Task: estimate the DFT (HSE06) result for perovskite KCoF3 (Pm-3m) (start: HSE06).
Answer: HSE06 generalized Kohn–Sham gap underlying the G₀W₀ calculation 5.09 eV